When monoclinic PtPdNi₃ (C2/m, No. 12) is calculated with r²SCAN, the N(EF) with SOC is 0.94 per eV per atom.
When Ag3BrCl2 (Cc) is calculated with r2SCAN+rVV10, the average volume of silver atoms by Bader partitioning is 19.3 Å3, the average volume of bromine atoms by Bader partitioning is 28.9 Å3 and the average volume of chlorine atoms by Bader partitioning is 25.3 Å3.
We ran r²SCAN on cubic ZnAuAgHf (F4̄3m, No. 216) and found that its Hf 5d electron count per atom (filled states) is 3.5, its barycentre of the filled part of the Hf 5d band referenced to the Fermi energy is -2.65 eV, its Ag 4d electron count per atom (filled states) is 9.7, its barycentre of the filled part of the Ag 4d band referenced to the Fermi energy is -5.56 eV, its Au 5d electron count per atom (filled states) is 9.5 and its barycentre of the filled part of the Au 5d band referenced to the Fermi energy is -5.38 eV.
When orthorhombic Fe₆Co₂Sr₇BaO₂₄ (Amm2, No. 38) is calculated with HSE06, the theoretical bandgap Eg for a single spin orientation is 1.24 eV.
When hexagonal NbSr₃N₃ (P6₃/m, No. 176) is calculated with r²SCAN, the density-of-states mass of conduction electrons is 6.5 mₑ, the electron effective density of states (Nc) at 300 K is 4.2e+20 cm⁻³, the energy separation between the two lowest conduction bands is 0.00 eV, the mh* is 1.3 mₑ, the hole density-of-states effective mass is 8.8 mₑ and the effective DOS Nv (T = 300 K) is 6.6e+20 cm⁻³.
When orthorhombic InAu₃La₄ (Pmm2, No. 25) is calculated with r²SCAN, the shortest Au–In bond length is 3.10 Å, the NN Au–Au separation is 3.12 Å and the shortest La–Au bond length is 3.15 Å.
When Ag5Sb (Cmmm) is calculated with r²SCAN, the ρλ product along the least favorable axis is 15.0 ×10⁻¹⁶ Ω m².
When rhombohedral CuNi₈La₃ (R3m, No. 160) is calculated with r²SCAN, the theoretical band gap Eg is 0.00 eV.